Calculated properties

- ditantalum nitride [No. 162], phosphorus interstitial, most stable site, P takes a site of N and pushes that atom out, P next to 6 Ta, host N displaced off the lattice sites: r2SCAN shortest P-Ta distance 2.31 Å, distance of P from the nearest ideal N site (a vacated one) 0.04 Å